Simulation summary

Q: What does transition-state theory on r²SCAN+rVV10 give for trimethoxy(phenyl)silane adsorbed on amorphous SiO₂ with 4.1 OH per 100 Å² of surface (1.45 nm² cell, gas at 10 Pa) (remark: not checked against measurements; one patch of a glass that a learned potential made; the slab has a lower form)?
A: The log10(equilibrium coverage) of the molecularly adsorbed species at 250 °C, as a fraction of sites and with reactions neglected is -2.8.